Simulation summary

r2SCAN+D3(BJ) gives a Cr-on-Mo substitution (site 2 of 2) in VMo2TaS8 in Pmm2, no. 25 (1 of 4 replaced) a spin polarisation near the Fermi level of -23.98 %, a net spin moment of the cell of 2.593 μB and a largest spin moment on one atom of 1.966 μB.

GGA-PBEsol predicts that Ti2Co4Al3 in P-3m1, no. 164 (remark: doubtful: the average over energy may be far from the value at the Fermi level itself, and can even change the other way) has a spin polarisation near the Fermi level of 14.10 %.

GGA-PBEsol predicts that a Co-on-vanadium substitution in Zr3VN4 in R-3m, no. 166 (1 of 4 replaced) has a spin polarisation near the Fermi level of 13.64 %.

vdW-DF gives a Ni-on-Pt substitution (next to 6 Pt and 6 Rh) in Rh2Pt7 in P-31m, no. 162 (1 of 21 replaced) a spin polarisation near the Fermi level of -3.70 % and a largest spin moment on one atom of 0.793 μB.

r2SCAN+D3(BJ)-ATM predicts that Ag4Cu4PO5 in C2, no. 5 (closely spaced dopants) has a spin polarisation near the Fermi level of -11.57 % and a largest spin moment on one atom of 0.619 μB.

GGA-PBEsol predicts that a Mn-on-Sc substitution in ScAl2Si2 in P-3m1, no. 164 (7.14% Mn substitution) has a spin polarisation near the Fermi level of -4.45 %, a net spin moment of the cell of 3.995 μB and a largest spin moment on one atom of 3.748 μB.

r²SCAN gives a Mg2TiAu3(110) slab in P4/mmm, no. 123 (8.9 Å thick) (remark: doubtful) a spin polarisation near the Fermi level of 13.11 %.

LDA predicts that a ZrMnGe2(100) slab in P4/nmm, no. 129 (11.2 Å thick) (remark: doubtful) has a spin polarisation near the Fermi level of -10.78 %.

HSE06 gives a CaMnRuSi2(100) slab in I-4m2, no. 119 (6.0 Å thick) (remark: doubtful) a spin polarisation near the Fermi level of -5.99 %.

r²SCAN gives Ta substituting for Mn in PtMn in P4/mmm (1 in 16) a spin polarisation near the Fermi level of -8.33 %, a net spin moment of the cell of 4.825 μB and a largest spin moment on one atom of 4.159 μB.

GGA-PBEsol gives YbCr2Si2 in I4/mmm, no. 139 a spin polarisation near the Fermi level of 22.17 % and a largest spin moment on one atom of 0.184 μB.

r²SCAN gives an Ag-on-Fe substitution in B2 FeSi (12.5% Ag substitution) a spin polarisation near the Fermi level of 62.34 %, a net spin moment of the cell of 3.304 μB and a largest spin moment on one atom of 0.804 μB.